First-principles data

Formula; Space group; Method; Result
ordered AlSe₀.₇₅S₀.₂₅; P6₃mc, #186; r²SCAN+rVV10; "ρ_calc 3.23 g/cm^3; energy relative to competing phases 27 meV/atom; cohesion energy 4.13 eV per atom"
rhombohedral Al₄C₃; -; Boltzmann equation in r²SCAN; "proportion of κL due to wave-like phonon tunnelling at room temperature (Boltzmann equation, r2SCAN) 1.20 %; ratio of the largest to the smallest principal lattice thermal conductivity at room temperature calculated with r2SCAN 1.01; lowest directional κL at room temperature (r2SCAN) 28.22 W/(m·K); r2SCAN average phonon linewidth-to-frequency ratio at room temperature 1.2 %; κl,avg (300 K, phonon BTE, r2SCAN) 28.42 W/(m·K)"
La2O2Te; I4/mmm; r²SCAN+rVV10; "modulus of rigidity (G) 38 GPa; E-modulus 99 GPa"
SrZn2As2; P-3m1; Boltzmann equation in r²SCAN+rVV10; "max/min LTC anisotropy at room temperature (DFT-r2SCAN + BTE) 1.74; κ_lat along the lowest-conductivity axis (T = 300 K, BTE, r²SCAN) 3.78 W/(m·K); mean fractional phonon linewidth ⟨Γ/ω⟩ at room temperature from vdW-corrected r²SCAN 1.9 %; κl,avg (300 K, phonon BTE, r2SCAN) 5.64 W/(m·K)"